Calculated properties

1. C11H12ClNO4S (P-1, no. 2): r2SCAN+rVV10 formation energy -0.24 eV per atom
2. Nb3AsS3 (P63/m): r²SCAN formation energy -1.13 eV per atom
3. TlPaTeO6 (P-31c): r²SCAN formation energy -2.01 eV per atom
4. Mn7PtN2 (P4/mmm, no. 123): r²SCAN formation energy -0.48 eV per atom
5. CeCo2CmO6 (P21, no. 4): r2SCAN+U formation energy -2.54 eV per atom
6. TiNb2V2B6 (Cmmm, no. 65): r²SCAN formation energy -0.90 eV per atom
7. Co2Se3S (C2/m): r2SCAN+rVV10 formation energy -0.32 eV per atom
8. La2Pt3AuAl4 (P-4m2, no. 115): r²SCAN formation energy -1.10 eV per atom
9. SrLaZn4 (P6/mmm, no. 191): r²SCAN formation energy -0.32 eV per atom
10. Hf3N2 (R3m, no. 160): r²SCAN formation energy -1.50 eV per atom
11. Sr9Sn3O2 (P-3m1, no. 164): r²SCAN formation energy -1.32 eV per atom
12. YZr2Ga2 (P4/mbm, no. 127): r²SCAN formation energy -0.53 eV per atom
13. Na3Er2BiS6 (C2/m): r²SCAN formation energy -1.73 eV per atom
14. CsRbAgBi (Ama2): r2SCAN+rVV10 formation energy -0.40 eV per atom
15. Rb5ScO4 (Pmmn, no. 59): r²SCAN formation energy -1.85 eV per atom
16. AmTiSi3O9 (P-6c2): r2SCAN+U formation energy -3.17 eV per atom